At the CCSD(T)//PBE0-D3(BJ) level, the gas-phase reaction [RhCl(CO)2]2 → 2 RhCl(CO)2 (remark: not checked against measurements) shows a ΔH_diss(298 K) of 261.4 kJ/mol.